* m-HfO<sub>2</sub>(001), bare and reconstructed, then with O replaced by 2 F at 2.8 per nm², recoil ejection of HfF2 from the surface, kick along the outward normal to the group HfF2 as a whole with ligands that it shared with its neighbours, which has 4 Hf-O and 2 F-Hf bonds to the surface and whose Hf lies 1.21 Å below the highest atom, 1.06 nm² cell at 0 K: r2SCAN meta-GGA (remark: not checked against measurements) frozen-atom removal energy (to take neutral HfF2 far away with every atom frozen) 17.69 eV
* 2×1 reconstructed Si<sub>0.5</sub>Ge<sub>0.5</sub>(100) surface, each dimer atom bearing one H, with O added at a density of 1.6 per square nanometre, recoil ejection of SiO2 from the surface, kick along the outward normal to the group SiO2 as a whole with ligands that it shared with its neighbours, which has 1 Si-Si, 1 Si-Ge and 2 O-Si bonds to the surface and whose Si lies 2.70 Å below the highest atom, 1.22 nm² cell at 0 K: HSE06 on r2SCAN geometries (remark: not checked against measurements) frozen-atom removal energy (to take neutral SiO2 far away with every atom frozen) 11.89 eV
* amorphous SiO<sub>2</sub> with surface densities of 2.1 OSi(CH3)3 per nm² and 2.1 OH per nm², recoil ejection of H from the surface, kick along the outward normal to the H atom, which has 1 H-O bond to the surface and lies 3.80 Å below the highest atom, 1.45 nm² cell at 0 K: r2SCAN+rVV10 on r2SCAN geometries (remark: not checked against measurements; a learned potential made the glass) frozen-atom removal energy (to take neutral H far away with every atom frozen) 5.59 eV
* initially bare TiN(100), then modified (N replaced by 2 O: 1.4 per nm²), recoil ejection of TiO2 from the surface, kick along the outward normal to the group TiO2 as a whole with ligands that it shared with its neighbours, which has 4 Ti-N and 4 O-Ti bonds to the surface and whose Ti lies 1.65 Å below the highest atom, 0.71 nm² cell at 0 K: r2SCAN+rVV10 on r2SCAN geometries (remark: not checked against measurements) frozen-atom removal energy (to take neutral TiO2 far away with every atom frozen) 12.19 eV
* pristine Mo(100) after an uptake of 7.6 S atoms nm⁻², recoil ejection of Mo from the surface, kick along the outward normal to the Mo atom, which has 9 Mo-Mo and 4 Mo-S bonds to the surface and lies 1.25 Å below the highest atom, 0.79 nm² cell at 0 K: RPBE on r2SCAN geometries (remark: the same calculation in r2SCAN missed its lab check on differences between elements' cohesive energies) frozen-atom removal energy (to take neutral Mo far away with every atom frozen) 6.62 eV
* initially bare cubic TaN(100), then modified (added F: 7.8 per nm²), recoil ejection of F from the surface, kick along the outward normal to the F atom, which has 1 F-Ta bond to the surface and is outermost, 0.77 nm² cell at 0 K: r2SCAN+rVV10 on r2SCAN geometries (remark: not checked against measurements; r2SCAN probably overstates the slab's magnetism) frozen-atom removal energy (to take neutral F far away with every atom frozen) 6.10 eV
* hydrogen-terminated silicon (110) surface (one H per topmost atom) after uptake of 4.8 HF per square nanometer, recoil ejection of SiF3 from the surface, kick along the outward normal to the group SiF3 as a whole, which has 1 Si-Si bond to the surface and whose Si lies 1.43 Å below the highest atom, 1.25 nm² cell at 0 K: HSE06 on r2SCAN geometries (remark: the same calculation in r2SCAN missed its lab check on differences between elements' cohesive energies) frozen-atom removal energy (to take neutral SiF3 far away with every atom frozen) 3.10 eV
* pristine Ru(10-10) after an uptake of 6.5 O atoms nm⁻², recoil ejection of O from the surface, kick along the outward normal to the O atom, which has 3 O-Ru bonds to the surface and is outermost, 0.92 nm² cell at 0 K: r2SCAN meta-GGA (remark: this method missed its lab check on differences between elements' cohesive energies) frozen-atom removal energy (to take neutral O far away with every atom frozen) 5.50 eV
* pristine Cu(111) after an uptake of 9.1 O atoms nm⁻², recoil ejection of CuO from the surface, kick along the outward normal to the group CuO as a whole with ligands that it shared with its neighbours, which has 6 Cu-Cu, 1 Cu-O and 2 O-Cu bonds to the surface and whose Cu lies 0.75 Å below the highest atom, 0.66 nm² cell at 0 K: RPBE on r2SCAN geometries (remark: the same calculation in r2SCAN missed its lab check on differences between elements' cohesive energies) frozen-atom removal energy (to take neutral CuO far away with every atom frozen) 5.89 eV
* monolayer of MoS2, with one top S in 16 missing, recoil ejection of Mo from the surface, kick along the outward normal to the Mo atom, which has 6 Mo-S bonds to the surface and lies 1.55 Å below the highest atom, 1.40 nm² cell at 0 K: r2SCAN+rVV10 on r2SCAN geometries (remark: not checked against measurements) frozen-atom removal energy (to take neutral Mo far away with every atom frozen) 13.94 eV
* HCl-modified (1.7 nm⁻²) reconstructed a-InGaZnO<sub>4</sub> surface with OH, recoil ejection of GaCl from the surface, kick along the outward normal to the group GaCl as a whole, which has 3 Ga-O bonds to the surface and whose Ga lies 1.71 Å below the highest atom, 1.16 nm² cell at 0 K: PBEsol on r2SCAN geometries (remark: not checked against measurements; a learned potential made the glass) frozen-atom removal energy (to take neutral GaCl far away with every atom frozen) 8.28 eV
* AlN(0001) with 0.75 ML NH<sub>2</sub> and 0.25 ML NH<sub>3</sub> on top Al sites, recoil ejection of NH2 from the surface, kick along the outward normal to the group NH2 as a whole, which has 1 N-Al bond to the surface and whose N lies 0.57 Å below the highest atom, 1.00 nm² cell at 0 K: RPBE on r2SCAN geometries (remark: not checked against measurements) frozen-atom removal energy (to take neutral NH2 far away with every atom frozen) 3.92 eV
* initially bare diamond(100), with symmetric dimers (2×1), then modified (added F: 4.0 per nm²), recoil ejection of F from the surface, kick along the outward normal to the F atom, which has 1 F-C bond to the surface and is outermost, 1.01 nm² cell at 0 K: HSE06 on r2SCAN geometries (remark: the same calculation in r2SCAN missed its lab check on differences between elements' cohesive energies) frozen-atom removal energy (to take neutral F far away with every atom frozen) 5.05 eV
* pristine Al(111) after an uptake of 3.6 F atoms nm⁻², recoil ejection of AlF from the surface, kick along the outward normal to the group AlF as a whole with ligands that it shared with its neighbours, which has 8 Al-Al and 1 F-Al bonds to the surface and whose Al lies 3.72 Å below the highest atom, 0.83 nm² cell at 0 K: RPBE on r2SCAN geometries (remark: the same calculation in r2SCAN missed its lab check on differences between elements' cohesive energies) frozen-atom removal energy (to take neutral AlF far away with every atom frozen) 2.82 eV
* fluorinated α-Al<sub>2</sub>O<sub>3</sub> (0001) surface bearing 15.3 bridging F atoms/nm², recoil ejection of O from the surface, kick 50° from the outward normal at a random open azimuth to the O atom, which has 4 O-Al bonds to the surface and lies 2.07 Å below the highest atom, 1.37 nm² cell at 0 K: HSE06 on r2SCAN geometries (remark: not checked against measurements) frozen-atom removal energy (to take neutral O far away with every atom frozen) 9.94 eV
* initially bare MgO(100), then modified (O replaced by 2 F: 2.8 per nm²), recoil ejection of MgF4 from the surface, kick along the outward normal to the group MgF4 as a whole with ligands that it shared with its neighbours, which has 4 F-Mg bonds to the surface and whose Mg is outermost, 1.41 nm² cell at 0 K: HSE06 on r2SCAN geometries (remark: not checked against measurements) frozen-atom removal energy (to take neutral MgF4 far away with every atom frozen) 16.59 eV
* (100)-oriented Ge slab with a 2×1 reconstruction and every dimer atom singly terminated by H, recoil ejection of H from the surface, kick along the outward normal to the H atom, which has 1 H-Ge bond to the surface and is outermost, 1.28 nm² cell at 0 K: PBEsol on r2SCAN geometries (remark: the same calculation in r2SCAN missed its lab check on differences between elements' cohesive energies) frozen-atom removal energy (to take neutral H far away with every atom frozen) 3.15 eV